DFT results

We ran r²SCAN on tetragonal WBaO4 (-3.6% uniaxial strain along [001]) and found that its energy relative to the unstrained cell is 4.564 meV/atom and its uniaxial stress, positive in tension is -2.224 GPa.